First-principles data

H2CdF4 in C2/m (at 2.5 GPa) was studied in TASK, where its calculated band gap equals 7.2 eV.
Within r²SCAN, AlB2-type TaB2 in P6/mmm (-1% uniaxial strain along [0001]) is found to have a density of states within about 0.2 eV of the Fermi level of 0.313 states/eV per atom, a mean Fermi velocity of 9.227 10⁵ m/s, an energy relative to the unstrained cell of 1.050 meV/atom and a uniaxial stress, positive in tension of -3.542 GPa.
Cr3GaC2 in P63/mmc, no. 194 (+0.5% uniaxial strain along [11-20]) was studied in HSEsol, where its calculated band gap equals 0.0 eV.
Within r²SCAN, Al8N4P2SbAs in Cm is found to have an energy of formation of -0.7 eV/atom.
TiMoN2 in P4/mmm, no. 123 was studied in GGA-PBEsol, where its lattice constant a equals 3.001 Å, its lattice constant c equals 4.263 Å, its density equals 7.431 g/cm³ and its mean distance to the nearest neighbour equals 2.122 Å.
Within HSE06, Sr4Ga6O12S in I-43m, no. 217 is found to have a calculated smallest direct gap of 3.840 eV and a median energy of the optical transitions of 10.32 eV.
Within r²SCAN, ZrFePd2 in I4/mmm is found to have a density of states within about 0.2 eV of the Fermi level of 0.583 states/eV per atom, a mean Fermi velocity of 4.347 10⁵ m/s, a spin polarisation near the Fermi level of -46.09 %, a shear modulus (Hill average) of 62.30 GPa, a Young's modulus (Hill average) of 165.5 GPa and an elastic constant C11 of 199.3 GPa.
NbMoSi in Pnma was studied in r²SCAN, where its volume equals 15 Å³/atom.
V2WSiGe5 in P1, no. 1 (-2.4% uniaxial strain along [010]) was studied in PET-MAD-S 1.6 (machine-learned potential), where its volume equals 14 Å³/atom.
Within GGA-PBEsol, V3GaO8 in Cm, no. 8 (spins ferromagnetic) is found to have a largest spin moment on one atom of 0.916 μB.
Within r²SCAN, InCrFBrCl in Pmm2 (spins alternating (001) planes) is found to have a net moment of 0.0 μB/atom.
Ag2SbF8 in C2/m was studied in HSE06+D3(BJ), where its density of states within about 0.4 eV of the Fermi level equals 0.170 states/eV per atom.
Within rMGGAC, CsCl-type strontium monotelluride (at 2 GPa) is found to have a mean electron mass of 0.39 m_e.
Fr2ZnCdAs2 in P-6m2, no. 187 (+1% biaxial strain in the (0001) plane) was studied in GGA-PBEsol, where its volume equals 34 Å³/atom.
Within HSE06, gamma-CsPbI3 in Pnma is found to have a calculated smallest direct gap of 3.309 eV.
Zr5S4 in I4/m, no. 87 (at 5 GPa) was studied in GGA-PBEsol, where its density of states within about 0.2 eV of the Fermi level equals 0.710 states/eV per atom.
Within HSE06+D3, CH7N7O4 in Pc, no. 7 is found to have a calculated band gap of 3.8 eV.
Within GGA-PBEsol, Ag2ZnBr2I2 in P1 is found to have a lattice constant a of 5.898 Å, a lattice constant b of 6.075 Å, a lattice constant c of 7.329 Å, a density of 5.280 g/cm³ and a mean distance to the nearest neighbour of 2.547 Å.
Within r2SCAN+rVV10, Co6NiTa2Si2 in P3m1, no. 156 is found to have a density of states within about 0.4 eV of the Fermi level of 0.817 states/eV per atom.
Within LDA, CrAl3 in I4/mmm (+2% uniaxial strain along [001], other dimensions held) (remark: not the ground state) is found to have a density of states within about 0.2 eV of the Fermi level of 0.575 states/eV per atom, a spin polarisation near the Fermi level of 26.07 %, a largest spin moment on one atom of 1.819 μB, a magnetocrystalline anisotropy (positive for an easy axis) of 0.012 meV/atom, a magnetocrystalline anisotropy per volume (positive for an easy axis) of 0.141 MJ/m³ and an orbital moment of the most magnetic element of 0.003 μB.
Within r²SCAN, HfNb4CN4 in R3m, no. 160 is found to have an energy of formation of -1.3 eV/atom.
Fe4Co4PtNi in Amm2, no. 38 (at 15 GPa) was studied in v2-sregTM, where its density of states within about 0.2 eV of the Fermi level equals 0.886 states/eV per atom, its spin polarisation near the Fermi level equals -31.87 % and its largest spin moment on one atom equals 2.618 μB.
Within r²SCAN, PdInF6 in P-1 (+2.4% uniaxial strain along [100]) is found to have a lattice constant a of 5.153 Å, a lattice constant b of 5.098 Å, a lattice constant c of 5.596 Å, a density of 5.051 g/cm³, a mean distance to the nearest neighbour of 1.997 Å and a shortest distance from Pd to its first shell of neighbours of 1.968 Å.
ScBiH2ClI3 in P3m1, no. 156 was studied in HSE06+D3, where its density equals 5.689 g/cm³, its mean distance to the nearest neighbour equals 2.619 Å, its lattice constant a equals 3.867 Å, its lattice constant c equals 30.30 Å and its mean distance from the Bi site to its 3 nearest neighbours equals 2.233 Å.